{"compound": "CdSn3O4", "space_group": "Amm2, No. 38", "system": "(001) biaxial strain, ε = -1%", "method": "rVV10", "lowest optical phonon at the zone centre (negative if imaginary) [cm⁻¹]": 64.39}